Computed values

| compound | space group | system | method | remark | specific surface energy [J m⁻²] |
|---|---|---|---|---|---|
| Mg3Sn3Sb2I12 | P3m1 | (01-17) surface | r2SCAN+rVV10 | may be polar | 0.26 |
| LuTa2B6 | R-3m | (10-11) surface | DFT-r2SCAN | - | 2.44 |